amorphous In-Ga-Zn oxide (In:Ga:Zn = 1:2:1), Zn atom (bonded to 5 O; to 4 O without the defect; 3.97 Å from the defect) at an O vacancy holding one H (charge -1; as H on metal; the missing O was bonded to 3 Ga; nearest metals Ga at 1.4 Å, Zn at 2.0 Å, Ga at 2.3 Å, Zn at 3.0 Å and Ga at 3.2 Å)
functional: r²SCAN
remark: such values missed their lab check; a learned potential made the glass; metals trap two of the electrons, and in HSE06 such forms are almost never as stable as charge +1; the sign means little, as η is near 1
quadrupole coupling C_Q of ⁶⁷Zn: -32.2 MHz
field-gradient asymmetry η: 1

non-crystalline In–Ga–Zn oxide with [In]:[Ga]:[Zn] = 1:1:2, Zn atom (bonded to 4 O; 2.92 Å from the defect) at interstitial H (charge -1; as H on metal; nearest metals In at 1.8 Å, In at 1.9 Å, Zn at 2.2 Å, Zn at 2.9 Å and Zn at 3.2 Å)
functional: r²SCAN
remark: such values missed their lab check; a learned potential made the glass; usually not the lowest form at this charge; includes a lasting rearrangement of the glass
quadrupole coupling C_Q of ⁶⁷Zn: 22.5 MHz
field-gradient asymmetry η: 0.17

InGaZnO4 (amorphous, quench rate = 270 K/ps), Zn atom (bonded to 3 O; 3.17 Å from the defect) at an O vacancy holding one H (charge +1; as H on metal; the missing O was bonded to 1 In, 1 Ga and 1 Zn; nearest metals Ga at 1.8 Å, Zn at 1.9 Å, In at 2.2 Å, Zn at 3.2 Å and Ga at 3.2 Å)
functional: r²SCAN
remark: such values missed their lab check; a learned potential made the glass
quadrupole coupling C_Q of ⁶⁷Zn: 46.4 MHz
field-gradient asymmetry η: 0.41

non-crystalline In–Ga–Zn oxide with [In]:[Ga]:[Zn] = 2:3:1, Zn atom (bonded to 4 O at 1.92 to 2.24 Å), quenched, defect-free, sample ID 2
functional: r2SCAN with semicore states
remark: such values missed their lab check; a learned potential made the glass
quadrupole coupling C_Q of ⁶⁷Zn: 30.0 MHz

non-crystalline In–Ga–Zn oxide with [In]:[Ga]:[Zn] = 2:1:1, Zn atom (bonded to 4 O at 1.93 to 2.02 Å), quenched, defect-free, sample ID 5
functional: r2SCAN with semicore states
remark: such values missed their lab check; a learned potential made the glass
quadrupole coupling C_Q of ⁶⁷Zn: -19.3 MHz

amorphous In-Ga-Zn oxide (In:Ga:Zn = 2:1:2), Zn atom (bonded to 3 O; to 4 O without the defect; 1.64 Å from the defect) at an O vacancy (charge 0; the missing O was bonded to 1 In, 1 Ga and 1 Zn; nearest metals Ga at 1.6 Å, Zn at 1.6 Å, In at 2.0 Å, In at 3.5 Å and Ga at 3.6 Å)
functional: HSE06 on r2SCAN geometries
remark: such values missed their lab check; a learned potential made the glass
quadrupole coupling C_Q of ⁶⁷Zn: -16.0 MHz

non-crystalline In–Ga–Zn oxide with [In]:[Ga]:[Zn] = 2:1:3, Zn atom (bonded to 4 O; 2.51 Å from the defect) at interstitial H (charge -1; as a hydroxyl; nearest metals Zn at 2.5 Å, Zn at 2.6 Å, In at 2.7 Å, In at 2.9 Å and Zn at 2.9 Å)
functional: HSE06 on r2SCAN geometries
remark: such values missed their lab check; a learned potential made the glass; it may ionize in a larger cell; metals trap two of the electrons, and in HSE06 such forms are almost never as stable as charge +1
quadrupole coupling C_Q of ⁶⁷Zn: 39.2 MHz

non-crystalline In–Ga–Zn oxide with [In]:[Ga]:[Zn] = 4:2:3, Zn atom (bonded to 5 O at 2.05 to 2.22 Å), quenched, defect-free, sample ID 2
functional: LAK on r2SCAN geometries
remark: such values missed their lab check; a learned potential made the glass; the sign means little, as η is near 1
quadrupole coupling C_Q of ⁶⁷Zn: -9.8 MHz

non-crystalline In–Ga–Zn oxide with [In]:[Ga]:[Zn] = 1:3:2, Zn atom (bonded to 4 O; 3.66 Å from the defect) at an O vacancy holding one H (charge +1; as H on metal; the missing O was bonded to 1 In, 1 Ga and 1 Zn; nearest metals Zn at 1.8 Å, In at 2.2 Å, Ga at 2.7 Å, Zn at 3.3 Å and Zn at 3.7 Å)
functional: LAK on r2SCAN geometries
remark: such values missed their lab check; a learned potential made the glass
quadrupole coupling C_Q of ⁶⁷Zn: 19.2 MHz

amorphous In-Ga-Zn oxide (In:Ga:Zn = 1:3:6), Zn atom (neighbours O at 2.01, 2.04, 2.05 and 2.33 Å; H at 1.64 Å; nearest metal Zn at 2.67 Å; 1.64 Å from the defect) at interstitial H (charge -1; as H on metal; nearest metals Zn at 1.6 Å, Zn at 1.7 Å, Zn at 2.7 Å, Zn at 3.0 Å and Zn at 3.0 Å)
functional: LAK on r2SCAN geometries
remark: such values missed their lab check; a learned potential made the glass; usually not the lowest form at this charge; the sign means little, as η is near 1
quadrupole coupling C_Q of ⁶⁷Zn: -20.2 MHz
field-gradient asymmetry η: 0.90

non-crystalline Ga-Zn oxide of metal composition Ga:Zn = 1:5, Zn atom (bonded to 4 O; 3.73 Å from the defect) at an O vacancy holding one H (charge +1; as H on metal; the missing O was bonded to 2 Ga and 1 Zn; nearest metals Ga at 1.7 Å, Zn at 1.8 Å, Ga at 3.0 Å, Zn at 3.5 Å and Zn at 3.5 Å)
functional: HSE06 on r2SCAN geometries
remark: such values missed their lab check; a learned potential made the glass; includes a lasting rearrangement of the glass
quadrupole coupling C_Q of ⁶⁷Zn: -18.3 MHz

non-crystalline Ga-Zn oxide of metal composition Ga:Zn = 2:1, Zn atom (bonded to 3 O; to 4 O without the defect; 2.25 Å from the defect) at an O vacancy (charge 0; the missing O was bonded to 2 Ga and 1 Zn; nearest metals Ga at 1.5 Å, Ga at 1.7 Å, Zn at 2.2 Å, Ga at 3.2 Å and Ga at 3.3 Å)
functional: LAK on r2SCAN geometries
remark: such values missed their lab check; a learned potential made the glass
quadrupole coupling C_Q of ⁶⁷Zn: 46.1 MHz

non-crystalline In-Zn oxide of metal composition In:Zn = 1:1, Zn atom (bonded to 4 O; 2.52 Å from the defect) at interstitial H (charge +1; as a hydroxyl; nearest metals Zn at 2.5 Å, Zn at 2.5 Å, In at 2.8 Å, In at 2.9 Å and In at 3.1 Å)
functional: HSE06 on r2SCAN geometries
remark: such values missed their lab check; a learned potential made the glass
quadrupole coupling C_Q of ⁶⁷Zn: 25.7 MHz

non-crystalline In–Ga–Zn oxide with [In]:[Ga]:[Zn] = 1:1:4, Zn atom (bonded to 4 O; 2.89 Å from the defect) at interstitial H (charge -1; as H on metal; nearest metals Ga at 1.6 Å, Zn at 2.6 Å, Zn at 2.9 Å, Zn at 3.0 Å and Zn at 3.0 Å)
functional: LAK on r2SCAN geometries
remark: such values missed their lab check; a learned potential made the glass; usually not the lowest form at this charge
quadrupole coupling C_Q of ⁶⁷Zn: 15.0 MHz

non-crystalline In-Zn oxide of metal composition In:Zn = 1:3, Zn atom (bonded to 4 O; 3.80 Å from the defect) at interstitial H (charge +1; as a hydroxyl; nearest metals Zn at 2.5 Å, Zn at 2.5 Å, Zn at 2.6 Å, Zn at 2.6 Å and Zn at 2.6 Å)
functional: LAK on r2SCAN geometries
remark: such values missed their lab check; a learned potential made the glass; includes a lasting rearrangement of the glass
quadrupole coupling C_Q of ⁶⁷Zn: -10.2 MHz

non-crystalline In-Zn oxide of metal composition In:Zn = 1:2, Zn atom (bonded to 4 O at 1.93 to 2.10 Å), quenched, defect-free, sample ID 2
functional: HSE06 on r2SCAN geometries
remark: such values missed their lab check; a learned potential made the glass; the sign means little, as η is near 1
quadrupole coupling C_Q of ⁶⁷Zn: 18.6 MHz